1. ZnAg₂GeSe₂S₂ (space group C2, no. 5): r2SCAN meta-GGA cell volume per atom 23 Å^3/atom
2. Rb2InGaH4 (space group Amm2): GGA-PBEsol (remark: doubtful: two programs disagree under PBEsol) average electronic part of the relative permittivity 6.122, n∞ (orientational average) 2.474
3. W₂TaHfSi₂ (space group Fmm2, no. 42): GGA-PBEsol bulk resistivity at room temperature 47 μΩ·cm
4. Cu₂Ta₃ (space group I4/mmm, no. 139): HSE06 hybrid DFT formation energy per atom 0.0 eV per atom
5. Pd₂PtSc (space group P4/mmm, no. 123): r2SCAN+SOC formation energy per atom -1.0 eV per atom
6. InGeCrF₆ (space group P3, no. 143): rVV10 formation energy per atom -2.4 eV per atom
7. RbMg4P2As (space group P4/mmm): GGA-PBEsol minimum optical phonon frequency ω_min at the Γ point (imaginary modes negative) 33.66 cm-1, average electronic part of the relative permittivity 6.959, lattice thermal conductivity (κxx + κyy + κzz)/3 at 300 K 1.938 W/(m·K), 300 K lattice thermal conductivity (LTC) transverse to the c axis 2.665 W/(m·K), c-axis κ_lat at 300 K 0.483 W/(m·K), average lattice thermal conductivity of the isotopically pure crystal at 300 K 1.983 W/(m·K)
8. AlZnLiSc (space group F-43m, no. 216): HSE06 hybrid DFT density of states within about 0.2 eV of the Fermi energy 0.306 states/eV per atom, Fermi velocity averaged over the Fermi surface 7.320 10⁵ m/s, Voigt–Reuss–Hill shear modulus 49.45 GPa, modulus of elasticity (Hill average) 120.2 GPa, elastic stiffness constant C11 112.9 GPa, elastic stiffness constant C12 49.20 GPa